Calculated properties

1. cubic zinc(II) selenide, P atom occupying a Zn lattice site (P_Zn), 1×10²⁰ cm⁻³ of defects in the +1 charge state, neglecting phonon-carrier scattering: HSE06 (partly with r2SCAN force constants) + T-matrix and Boltzmann transport (remark: the same calculation in r2SCAN missed its lab check on dopants that give free carriers; from a small supercell, whose images affect the defect strongly; rough, as an atom is too loosely held to be harmonic) lattice thermal conductivity κ_L at 300 K in the mass-only approximation for defect scattering 16.5 W/m·K
2. non-crystalline InGaZnO4 formed by cooling at 3 kelvin per picosecond, O atom (bonded to 2 Ga and 1 Zn; 3.39 Å from the defect) at interstitial H (charge +1; as a hydroxyl; nearest metals Ga at 2.2 Å, Zn at 2.4 Å, Zn at 2.4 Å, Zn at 2.5 Å and In at 2.7 Å): HSE06 on r2SCAN geometries (remark: such values missed their lab check; a learned potential made the glass) oxygen-17 quadrupolar coupling C_Q 5.31 MHz
3. the gas-phase dissociative ionization e⁻ + Hnacnac → nacnac⁺ (rearranged) + H + 2 e⁻, parent molecule: N,N'-dimethyl-2,4-pentanediimine (enamine), nacnac: the neutral radical of the N,N'-dimethyl-2,4-pentanediiminato ligand: CCSD(T)//ωB97X-D3(BJ) thermodynamic energy threshold E_thr at 0 K 8.35 eV
4. hexagonal 2H-WSe2 (P63/mmc) with Se sites 1% occupied by Cl (3.2×10²⁰ dopants/cm³), bulk layered material, ordered neutral dopants, lattice constants fixed at pristine r2SCAN+rVV10 values, SOC neglected: LAK on r2SCAN+rVV10 geometries (remark: the same calculation in HSE06 missed its lab check) cc component of the optical mass tensor for undoped host bands rigidly filled to the same electron density 0.508 m0, in-plane (⊥ c) electron optical mass for the rigid-band host at equal carrier concentration 0.561 m0
5. gas-phase reaction WH2(O)Cl2 + H2 → WH3(O)Cl + HCl: ωB97M-V//ωB97X-D3(BJ) (ωB97X-V for some structures) (remark: this method missed its lab check on activation energies) enthalpy barrier at 298 K with respect to the free reactants on the singlet potential energy surface 109.3 kJ mol⁻¹
6. NiSi (Pnma), randomly placed Cl atoms on Si sites, 3.1 per 100 lattice sites, or 6% of the Si sites: LDA on PBEsol geometries density of states at the Fermi level 0.33 states/(eV atom)
7. Si0.5Ge0.5(100) with the buckled-dimer p(2×2) reconstruction, originally bare, with an adsorbed Cl density of 6.5 atoms nm⁻², reaction Cl(g) → Cl(surface), in-plane supercell area: 1.23 nm2: HSE06//r2SCAN+rVV10 (remark: r2SCAN+rVV10 missed its lab check on metals; one random arrangement of the alloy) average ΔE of reaction over the coverage range from zero to the present coverage -3.64 eV
8. near-interface oxygen interstitial in a-SiO2/ML-MoS2, 7.8 Å from interface 2 on the a-SiO2 side, q = 0: 1 O + 1 Si neighbours, q = -2: 2 Si neighbours: r2SCAN+rVV10 (remark: one site in one model; a metastable level in HSE06; the same calculation in HSE06 missed its lab check) trap level E_t(0/-1) measured from E_V of the MoS2 monolayer 0.72 eV, trap level E_t(-1/-2) measured from E_V of the MoS2 monolayer 0.68 eV
9. 4H-carborundum (P63mc), complex formed by a Ti atom occupying a Si lattice site and Si on the C site (Ti_Si–Si_C), 4H polytype, charge +3, spin 1/2, on the quasi-cubic site of C and the quasi-cubic site of Si, about Cs symmetry, nucleus: Si with 4 C at 1.81 to 1.93 Å, 1 Ti at 2.29 Å and 3 Si at 2.41 to 2.45 Å, part of the defect, 2.29 Å from the atom with the most spin: DD-PBE0 on HSE06 geometries (remark: the ground state is unsure; the isotropic part lacks core polarization) Si-29 contact hyperfine constant 4.13 MHz, b(²⁹Si) (A∥ = a + 2b) -0.76 MHz
10. ordered ZnSe0.25S0.75 (P-43m), Ga atom occupying a Zn lattice site (Ga_Zn), chemically ordered alloy, elemental reservoirs (Δμ_i = 0 for all species): hybrid DFT (HSE06) (remark: not checked against measurements) defect formation enthalpy with the Fermi energy at midgap 0.40 eV, q minimizing the formation energy E_f(q) at E_F = E_g/2 above the VBM 1 e, E_form at the VBM (q = +1) -1.12 eV
11. AlN(0001), with three F for every four top Al atoms, etch step *AlF + HF(g) → *AlF-F + H (on 1 N) (HF splitting its H-F bond), at a site with one Al that starts bonded to F at 1.67, N at 1.91, N at 1.93 and N at 1.93 Å, 1.00 nm² cell: HSE06-D3(BJ)//r2SCAN+rVV10 (remark: not checked against measurements; a higher saddle may lie on the way; the polar slab has an unscreened field; the saddle covers only a later part of the step) E_act (adsorbed reactants → TS) 1.29 eV, ΔE_TS vs. isolated reactants -0.10 eV
12. M-phase (P21/c) Hf0.5Zr0.5O2 (-111) film with 6 layers of metal ions and vacuum on both sides, Hf and Zr in alternate planes, with 2 H2O taken up on each face, doped with 2 La for Hf and 1 O vacancy per 44 Å² cell, dopants in the second cation layer at the face with the higher vacuum level before doping: one-shot HSE06 on r2SCAN+rVV10 orbitals and geometries (remark: not checked against measurements) La solution energy with hexagonal La2O3 as reactant and monoclinic HfO2 as product 0.744 eV per La
13. wurtzite gallium(III) nitride, complex formed by a Be atom occupying a Ga lattice site and an Al atom occupying a Ga lattice site (Be_Ga–Al_Ga), charge state -1: DFT (r2SCAN) (remark: such values missed their lab check, which had only other elements) initial-state Ga 2p core-level binding-energy shift relative to the perfect crystal, averaged over 4 atoms 2.7 Å from the defect center -0.45 eV, initial-state ΔBE(Ga 2p) vs. defect-free crystal (single atom at r = 3.5 Å from defect center) -0.44 eV, initial-state ΔBE(Ga 2p) vs. defect-free crystal (single atom at r = 3.9 Å from defect center) -0.44 eV, initial-state ΔBE(Ga 2p) vs. defect-free crystal (single atom at r = 4.5 Å from defect center) -0.42 eV
14. F_i in a-In-Zn-O (In:Zn = 5:1): hybrid DFT (HSE06) (remark: a learned potential made the glass; not checked against measurements; a lower hop is often missed; one hop doesn't show how mobile it is) site-to-site standard deviation of the lowest single-hop migration barrier of F in charge state -1 0.47 eV
15. a-In–Ga–Zn–O with cation ratio In:Ga:Zn = 3:1:2, O atom (bonded to 3 In and 1 Ga; 3.05 Å from the defect) at an O vacancy holding one H (charge -1; as H on metal; the missing O was bonded to 1 In and 2 Zn; nearest metals Zn at 1.8 Å, In at 1.9 Å, Zn at 1.9 Å, In at 3.1 Å and Ga at 3.5 Å): DFT (r2SCAN) (remark: not checked against measurements; a learned potential made the glass; it may ionize in a larger cell; metals trap two of the electrons, and in HSE06 such forms are almost never as stable as charge +1; without the cell's charged background, about 0.2 eV higher per unit of positive charge; with the core hole its sign may differ) initial-state O 1s core-level binding energy shift relative to the O average in the defect-free film 0.69 eV, change in the atom's initial-state O 1s binding energy on introducing the defect -0.12 eV
16. dissociation of adsorbed (CH3)3CNH2 into adsorbed CH3C(CH2)(CH3)NH2 and H on Mo(110) with 2.3 preadsorbed Cp ligands per nm², periodic surface cell of 1.75 square nanometres: rev-vdW-DF2 (remark: this method missed its lab check on clean surfaces' barriers; any barrier to entering the layer is left out) E_TS relative to the gas-phase reactant -0.33 eV
17. m-hafnium dioxide, complex formed by a Sn atom occupying a Hf lattice site and a S atom occupying an O lattice site (Sn_Hf–S_O), q = +1, S = 1/2, 3-fold coordinated O site with a mean Hf–O distance of 2.08 Å, approximate C1 symmetry: r2SCAN on HSE06 geometries (remark: this charge is never the stable one) net spin magnetization summed over all Hf sites 0.02 electrons, net spin magnetization summed over all O sites 0.51 electrons, net spin magnetization summed over all S sites 0.47 electrons, net spin magnetization summed over all Sn sites 0.00 electrons
18. dicobalt hexacarbonyl tert-butylacetylene adsorbed on chlorinated rutile TiO2(110), with 2.6 terminal Cl and 2.6 bridging Cl per nm², molecular adsorbate, areal density 0.44 nm⁻²: r2SCAN+rVV10 net Bader charge of the adsorbate 0.03 e, change in vacuum level on adsorption -0.67 eV
19. α-quartz SiO2 (P3221), C on Si's site next to Zr on Si's site, in its lowest form at each charge: hybrid DFT (HSE06) (remark: not checked against measurements) relaxation volume in charge state +1 with the Fermi level at the valence band maximum 17.7 Å3, relaxation volume of the defect with charge +1, electron chemical potential at the CBM 34.5 Å3
20. perovskite SrHfO3 with 1 La for Sr and 1 K for Sr in 8 formula units, lowest arrangement found, stress-free, space group Pm, pseudocubic axes a ≤ b ≤ c: PBEsol on r2SCAN+rVV10 geometries (remark: not checked against measurements) avg. O Born effective charge (BEC, aa component) -2.74 e, mean Born charge of oxygen in the b direction -2.75 e, mean Born effective charge Z*_cc of O -2.75 e
21. 6-atom Au nanocluster on bare Si-Co-Si-terminated CoSi2(111), minimum-energy piled-up or vertical arrangement: r2SCAN+rVV10 (remark: the heaped form may be barely stable, or a saddle) smallest Au-Au separation within the cluster 2.73 Å, closest contact with a surface Si atom 2.43 Å, Bader charge transfer from the cluster to the support (positive when the cluster loses electrons) -1.71 e, sum of the Hirshfeld spin moments of the cluster atoms 0.0 Bohr magnetons, adhesion energy relative to the free cluster frozen in its supported geometry (positive = bound) 11.63 eV
22. Nb in place of one Ru atom in the top plane of the Ru(10-11) surface: rev-vdW-DF2 perpendicular height of niobium measured from the outermost atoms of the clean surface 0.17 Å, off-site displacement of Nb 0.20 Å, shortest Nb–Ru distance 2.62 Å, partial charge on Nb from Bader analysis 1.02 e, largest atomic displacement in the host lattice 0.03 Å
23. amorphous SiOₓ with x = 1.75 (modelled as Si40O70), one HF molecule, at one cell's bottleneck, in a ring of 10 Si and 9 O atoms, centred 1.97 Å from the nearest atom of the undisturbed glass, closest contact H to O 1.49 Å: transition-state theory on r2SCAN+rVV10 (remark: not checked against measurements; the glass is a bond-switching model; uncertain by an order of magnitude or more; a real film may be far more permeable) decimal logarithm of the permeability P (mol m⁻¹ s⁻¹ Pa⁻¹) of that simulation cell in the dilute-gas limit at 200 °C -16.5, decimal logarithm of the permeability P (mol m⁻¹ s⁻¹ Pa⁻¹) of that simulation cell in the dilute-gas limit at 400 °C -16.1, decimal logarithm of the permeability P (mol m⁻¹ s⁻¹ Pa⁻¹) of that simulation cell in the dilute-gas limit at 900 °C -15.6
24. SiO2 layer on the 4H-SiC(11-20) surface, C atom (bonded to 3 Si at 1.77 to 1.78 Å; 2.0 Å from the defect's centre; 5.3 Å into the 4H-SiC from the interface) at a Si vacancy (charge -3; spin moment 1 μB; 5.3 Å into the 4H-SiC from the interface) in a stack: HSE06 ΔSCF (remark: atoms' shifts narrowly missed their lab check; one small model of the interface; the mean of any spin-split line) C 1s binding energy minus its average over interior sites of the 4H-SiC without the defect -3.10 eV
25. gas-phase dissociative electron attachment e⁻ + SbH2(NHtBu) → SbH(NHtBu) + H⁻: ωB97M-V//ωB97X-D3(BJ) (remark: not checked against measurements) thermodynamic energy threshold E_thr at 0 K 1.88 eV
26. amorphous In-Ga-O with In:Ga = 1:1, O atom (bonded to 2 In and 1 Ga; 3.55 Å from the defect) at an O vacancy with one H 4.3 Å away (charge -1; as H on metal; the missing O was bonded to 1 In and 2 Ga; the metals nearest to the vacant site are Ga at 1.6 Å, Ga at 1.7 Å, In at 1.8 Å, Ga at 2.7 Å and Ga at 4.2 Å): LAK on r2SCAN geometries (remark: such values missed their lab check; a learned potential made the glass; metals trap two of the electrons, and in HSE06 such forms are almost never as stable as charge +1) oxygen-17 quadrupolar coupling C_Q 4.52 MHz
27. bare (110) face of RuAl, Ru atom (bonded to 4 C, and to 2 Ru and 2 Al of the surface) of intact adsorbed (benzene)(1,3-cyclohexadiene)ruthenium, surface coverage 1.00 nm⁻²: PBEsol ΔSCF on r2SCAN+rVV10 geometries (remark: its lab check passed, but had no case like this; partly dissociated, with a bond stretched by over 18%; its calibration, in a metal, may not carry over; at best metastable, as a reacted form is lower; less sure for a transition metal in a compound) Ru 3d5/2 binding energy (referenced to the Fermi level, calibrated to one measured line) 279.43 eV
28. *HCOOH + *Cl → *HCOO + *HCl on Rh(100): r2SCAN+rVV10//rev-vdW-DF2 (remark: the same calculation in rev-vdW-DF2 missed its lab check; freeing the products takes more than this barrier; probably too high; no saddle, and the path may rise further; a reactant or product has no intact minimum) E_a along the proposed path (from separately adsorbed reactants) 1.12 eV
29. gaseous SiCl4(NHMe2), name: tetrachloro(dimethylamine)silicon: binary-encounter-Bethe (BEB) theory on G0W0 levels//ωB97X-D3(BJ) (remark: not checked against measurements) total electron-impact ionization cross section at 100 eV 24.2 Å², total electron-impact ionization cross section at 200 eV 18.7 Å², total electron-impact ionization cross section at 500 eV 10.7 Å², total electron-impact ionization cross section at 1000 eV 6.45 Å²
30. amorphous Co50W50, melt-quenched, begun with parallel moments, atoms at rest, two spin channels in parallel: PBEsol + Kubo-Greenwood (remark: this method missed its lab check on glasses; spin mixing could raise it; a learned potential made the glass) ρ_0 123 μΩ cm
31. aqueous conversion of [Y(C2O4)2(H2O)4]⁻ (dodecahedral, singlet, ligand bound by 4 carboxyl O) to [Y(C2O4)2(H2O)5]⁻ (capped square antiprismatic, singlet, ligand bound by 4 carboxyl O), balanced by liquid water; ligand, in any protonation state: oxalate: PBE0-D3(BJ)/SMD//B3LYP-D4 with no outer waters (remark: not checked against measurements) ΔG° at 25 °C 26.0 kJ mol⁻¹
32. a-HfO2 on monolayer WSe2, Hf atom (bonded to 6 O at 1.97 to 2.25 Å and 1 F at 2.13 Å; bonded to the added F; 2.3 Å into the amorphous HfO2 from the interface) at an O dangling bond (backed by two Hf) with F in place of the O (charge 0; 1.4 Å into the amorphous HfO2 from the interface) in a stack: PBEsol ΔSCF on HSE06+D3(BJ) geometries (remark: atoms' shifts narrowly missed their lab check; one small model of the interface; the frozen core made Hf's shifts 21% too large in test molecules) Hf 4f binding energy shift with respect to the same atom without the defect 0.14 eV, Hf 4f binding-energy shift excluding final-state screening, vs. the same atom with no defect 0.12 eV, contribution of final-state screening to the hafnium 4f XPS shift compared with the same atom without the defect 0.02 eV